First-principles data

1. LaAu4Ge2 (space group Cmmm), (041) surface: r2SCAN meta-GGA workfunction 4.23 eV
2. B8F31FeGa8(1-11) slab (space group P1, no. 1): r2SCAN meta-GGA surface energy per unit area 0.13 J/m2